- Ca4BiS2 (Cmcm): r2SCAN+rVV10 electrons outside the atoms per formula unit 0.34